Simulation summary

intermetallic ZrMnAl [Amm2, No. 38], (1 0 0)-oriented surface | PET-MAD, on structures that it relaxed and DFT didn't (remark: on the MnAl2 side of (100), C next to Al and Mn, H to Mn and Zr) | dissociative adsorption energy of CH4 with fragments on neighboring sites, relaxed and evaluated with a machine-learned potential -0.57 eV
intermetallic CoPt3 [Pm-3m, No. 221], (1 1 1)-oriented surface | PET-MAD, on structures that it relaxed and DFT didn't (remark: on (111), C next to Co, H to Pt) | dissociative adsorption energy of CH4 with fragments on neighboring sites, relaxed and evaluated with a machine-learned potential 0.01 eV
intermetallic PdAu [R-3m, No. 166], (01-12)-oriented surface | PET-MAD, on structures that it relaxed and DFT didn't (remark: on (01−12), C next to Pd, H to Au and Pd) | dissociative adsorption energy of CH4 with fragments on neighboring sites, relaxed and evaluated with a machine-learned potential 0.26 eV
rhodium diselenide (RhSe2) [Pnma, No. 62], (1 0 1)-oriented surface | PET-MAD, on structures that it relaxed and DFT didn't (remark: on (101), C next to Rh, H to Se) | dissociative adsorption energy of CH4 with fragments on neighboring sites, relaxed and evaluated with a machine-learned potential 0.12 eV
TiCrLaCaO6 [Pc, No. 7], (0 1 0)-oriented surface | PET-MAD, on structures that it relaxed and DFT didn't (remark: on (010), C next to Cr, H to O) | dissociative adsorption energy of CH4 with fragments on neighboring sites, relaxed and evaluated with a machine-learned potential 0.36 eV
indium chromium selenide (InCr4Se8) [F-43m, No. 216], (1 0 0)-oriented surface | PET-MAD, on structures that it relaxed and DFT didn't (remark: on (100), nearest to Cr) | dissociative adsorption energy of CH4 with fragments on neighboring sites, relaxed and evaluated with a machine-learned potential 1.92 eV